Calculated properties

monoclinic ZrO$_2$, C–H defect pair (C$_{\mathrm{O}}$–H$_{\mathrm{i}}$), defect charge +3, O site with CN = 3, host d(O–Zr) = 2.05–2.16 Å / DFT-r2SCAN / Zr Bader charge (one atom, 2.7 Å from the defect center) 2.61 e / Zr Bader charge (one atom, 2.9 Å from the defect center) 2.67 e / O Bader charge (one atom, 3.0 Å from the defect center) -1.37 e / Zr Bader charge (one atom, 3.0 Å from the defect center) 2.63 e / O Bader charge (one atom, 3.1 Å from the defect center) -1.32 e / O Bader charge averaged over 2 atoms located 3.3 Å from the center of the defect -1.35 e
monoclinic HfO2 [P21/c], La on Hf's site next to Zr on Hf's site, charge -1, atom: Zr with 7 O at 1.97 to 2.26 Å, part of the defect / DFT-r2SCAN / ground-state Bader charge of Zr 2.64 e